First-principles data

[r2SCAN] Sc2Ir5B2P in P4/mbm, 193Ir Mössbauer spectrum: mean isomer shift against Ir metal = -0.16 mm/s
[r2SCAN] Y6RhIr5 in Cmmm, orthorhombic, iridium-193 Mössbauer spectra: mean isomer shift against Ir metal = 1.43 mm/s
[r2SCAN] Ra4AcIr3O12 in C2/m, monoclinic, iridium-193 Mössbauer spectra: mean isomer shift against Ir metal = -0.53 mm/s
[r2SCAN] Co7Ir3 in Amm2, orthorhombic, iridium-193 Mössbauer spectra: mean isomer shift against Ir metal = 0.57 mm/s
[r2SCAN] Co5NiIr6 in Immm, 193Ir Mössbauer spectrum: mean isomer shift against Ir metal = 0.58 mm/s
[r2SCAN] V2RhIr9 in P4/mmm, tetragonal, iridium-193 Mössbauer spectra: mean isomer shift against Ir metal = 0.57 mm/s
[r2SCAN] Fe5RuIr6 in Immm, orthorhombic, iridium-193 Mössbauer spectra: mean isomer shift against Ir metal = 0.61 mm/s
[r2SCAN] Sc2CrIr5B2 in P4/mbm, 193Ir Mössbauer spectrum: mean isomer shift against Ir metal = 0.28 mm/s